Computed values

According to DFT (PBEsol), a BiIn3Te4(100) slab (I4/mmm) (6.2 Å film) has a surface formation energy of 0.21 J m-2.

At the MACE-MPA-0 (machine-learned potential) level, a Ge2La2OY2(100) slab (I4/mmm) (9.1 Å film) shows a surface formation energy of 0.87 J m-2.

At the MACE-MPA-0 (machine-learned potential) level, the (110) surface of Au3Cu2 (I4/mmm) (4.0 Å film) shows a surface formation energy of 0.96 J m-2. When Cu0.4Au0.6 (alloy) is measured, the mean surface energy is 0.91 J/m² (1123 K).

According to HSE06 hybrid DFT, a C49 Si2Zr(100) slab (3.7 Å film) (remark: doubtful: it includes the strain energy of another functional's geometry) has a surface formation energy of 2.10 J m-2.

According to SevenNet-0 (machine-learned potential), an InSc2Se(11-20) slab (R-3m) (5.4 Å film) has a surface formation energy of 0.91 J m-2.

At the r2SCAN meta-GGA level, a CrPd4(110) slab (I4/m) (4.3 Å film) (remark: not the ground state) shows a surface formation energy of 1.86 J m-2.

At the DFT-LDA level, a Hf2MgPt4Zn(10-10) slab (R-3m) (6.5 Å film) (remark: doubtful: it includes the strain energy of another functional's geometry) shows a surface formation energy of 1.87 J m-2.

At the r2SCAN meta-GGA level, a Rh3V2(010) slab (Immm) (3.6 Å film) (remark: doubtful: it includes the strain energy of another functional's geometry) shows a surface formation energy of 2.22 J m-2.

According to DFT (PBEsol), the (10-10) surface of Sc4AgCu2Ga (R-3m) (4.0 Å film) has a surface formation energy of 1.52 J m-2.

According to r2SCAN meta-GGA, the (100) surface of Ti2Ta5 (I4/mmm) (8.2 Å film) has a surface formation energy of 2.34 J m-2.

According to DFT (PBEsol), a HfIr2Mg(110) slab (P4/mmm) (11.4 Å film) has a surface formation energy of 2.19 J m-2.

At the DFT (PBEsol) level, a Cd3K2P4Sn(010) slab (Cm) (4.3 Å film) shows a surface formation energy of 0.50 J m-2.

According to HISS, a Br4Cs2I2Sn(100) slab (I4/mmm) (11.9 Å film) (remark: doubtful: it includes the strain energy of another functional's geometry) has a surface formation energy of 0.07 J m-2.

At the PET-OMat-S (machine-learned potential) level, a Fe7W6(10-11) slab (R-3m) (8.0 Å film) shows a surface formation energy of 3.27 J m-2.

At the MACE-MPA-0 (machine-learned potential) level, an OSU(100) slab (P4/nmm) (5.6 Å film) shows a surface formation energy of 0.98 J m-2.

At the r2SCAN+rVV10 level, a Bi3O6Sc(010) slab (P21/c) (6.2 Å film) shows a surface formation energy of 0.73 J m-2.

At the EAM (force field) level, a Co5Fe6Ni(10-10) slab (P-3m1) (6.9 Å film) shows a surface formation energy of 1.95 J m-2.

At the PET-OMat-S (machine-learned potential) level, an Al3Fe4Ta(110) slab (P4/mmm) (10.3 Å film) shows a surface formation energy of 2.04 J m-2.

According to PET-MAD-S 1.6 (machine-learned potential), a CaIr2Sn2(110) slab (P4/nmm) (4.4 Å film) has a surface formation energy of 0.94 J m-2.

According to HSE06 hybrid DFT, a Bi2NiO6(001) slab (P42/mnm) (19.5 Å film) (remark: doubtful: it includes the strain energy of another functional's geometry) has a surface formation energy of 1.54 J m-2.

At the HISS level, a Nb5VW4(101) slab (P4/mmm) (9.4 Å film) (remark: doubtful: it includes the strain energy of another functional's geometry) shows a surface formation energy of 3.43 J m-2.

According to r2SCAN meta-GGA, an OZn2Zr3(001) slab (P4132) (7.2 Å film) has a surface formation energy of 1.79 J m-2.

According to HSE06 hybrid DFT, a CPbZr2 MAX phase(11-20) slab (8.4 Å film) (remark: doubtful: it includes the strain energy of another functional's geometry) has a surface formation energy of 1.90 J m-2.

At the MACE-MPA-0 (machine-learned potential) level, an AlBaGeZn2(100) slab (I4mm) (11.1 Å film) shows a surface formation energy of 0.68 J m-2.

At the r2SCAN meta-GGA level, a Ge2HfNi3(10-10) slab (P63/mmc) (10.5 Å film) shows a surface formation energy of 1.73 J m-2.

According to PET-MAD-S 1.6 (machine-learned potential), an AuGaZn2(110) slab (P4/mmm) (7.4 Å film) has a surface formation energy of 0.47 J m-2.

At the HSE03 level, an Al6CuNiPt2(11-20) slab (P3m1) (8.3 Å film) (remark: doubtful: it includes the strain energy of another functional's geometry) shows a surface formation energy of 1.51 J m-2.

At the MACE-MPA-0 (machine-learned potential) level, the (110) surface of Cu8As (I4/mmm) (10.8 Å film) shows a surface formation energy of 1.58 J m-2.

At the HSE06 hybrid DFT level, the (110) surface of MgSc2Co (P4/mmm) (6.6 Å film) (remark: doubtful: it includes the strain energy of another functional's geometry) shows a surface formation energy of 1.39 J m-2.

At the r2SCAN meta-GGA level, a GaIrRuV(110) slab (F-43m) (4.2 Å film) shows a surface formation energy of 2.03 J m-2.

According to DFT-LDA, an Al2B2GaN5(010) slab (Imm2) (7.1 Å film) (remark: doubtful: it includes the strain energy of another functional's geometry) has a surface formation energy of 3.08 J m-2.

According to r2SCAN meta-GGA, a Cd2S2SeSn(11-20) slab (P3m1) (7.9 Å film) has a surface formation energy of 0.39 J m-2.